Computed values

formula; space group; case; theory; remark; result
RbAlO2; I-42d; -; HSE06; -; computed band gap 5.61 eV
Cu3ZnAl2; P4/mmm; -; r²SCAN+rVV10; -; D(E) averaged from about 0.2 eV below to about 0.2 eV above EF 0.189 states/eV per atom
Ca3In2O6; I4/mmm; -; PBEsol; -; heat of formation -2.19 eV per atom
Ti2Ir; I4/mmm; -; PBEsol; -; "product of resistivity and electron mean free path, averaged over directions 14.37 10⁻¹⁶ Ω m²; basal-plane resistivity scaling figure of merit (ρ0λ) 12.40 10⁻¹⁶ Ω m²; product of resistivity and electron mean free path along the c direction 21.05 10⁻¹⁶ Ω m²; Hill-averaged Poisson ratio 0.275; aggregate compressional wave velocity VP 5.603 km s⁻¹; transverse sound velocity vt of the polycrystalline aggregate 3.120 km s⁻¹"
RbAgSnCl6; P312; on the lattice of CsAgSnCl6; DSH; -; computed minimum direct energy gap 6.059 eV
AgSnSb; F-43m; +0.75% uniaxial strain along [001]; r2SCAN; -; "theoretical density 7.313 g/cc; average nearest-neighbor distance 2.951 angstrom; minimum first-shell distance around Sb 2.951 angstrom; longest Sb bond length in the first coordination shell 2.951 angstrom; average lateral strain -0.260 %"
MgCdZn2S4; Amm2; -; MACE-MPA-0 (machine-learned potential); without LO-TO splitting; highest-frequency Γ mode without LO–TO splitting 315 cm-1
Re2CoZn; P4mm; -; LDA; -; "D(E) averaged from about 0.2 eV below to about 0.2 eV above EF 0.840 states/eV per atom; average Fermi velocity 2.531 10⁵ m/s; spin polarization around the Fermi energy 0.34 %; maximum site-projected spin moment 0.700 μ_B"